tetragonal SrPbF4 (strontium lead fluoride) in No. 129 was studied in DFT (LDA), where its hole mass (harmonic mean over directions) equals 2.652 m_e.
As measured, unstrained SiC (3C, F-43m) has a band gap of 2.36 eV (300 K). SiC in F-43m (on the lattice of GeC) was studied in HSE06@PBE, where its theoretical band gap equals 2.34 eV.
trigonal MgHgZnS3 (magnesium mercury zinc sulfide) in No. 156 ((0001) plane strained biaxially by -2.4%) was studied in DFT-HSE06, where its theoretical smallest direct gap equals 1.954 eV.
tetragonal WGeSi in No. 107 ((001) plane strained biaxially by +0.75%) was studied in DFT-PBE, where its volume equals 14.7 Å³ per atom.